{"compound": "hydrogen interstitial (H_i) in a-In-Hf-Zn-O with In:Hf:Zn = 3:1:2", "system": "over 18 sampled electron-trap-capable sites, E_C − E_F = 0 eV", "method": "HSE06 (relaxed in HSE06)", "remark": "a learned potential made the glass; not checked against measurements", "share of sites whose stable charge is +1 [%]": 100}
{"compound": "a-In-La-O (In:La = 5:1) containing an H_i defect", "system": "over 12 sampled electron-trap-capable sites, E_C − E_F = 0 eV", "method": "DD-PBE0", "remark": "a learned potential made the glass; not checked against measurements", "share of sites whose stable charge is +1 [%]": 92, "share of sites whose stable charge is -1 [%]": 8}
{"compound": "a-In-Mg-O (In:Mg = 5:1) containing an H_i defect", "system": "over 18 sampled electron-trap-capable sites, E_C − E_F = 0 eV", "method": "DD-PBE0", "remark": "a learned potential made the glass; not checked against measurements", "share of sites whose stable charge is +1 [%]": 100}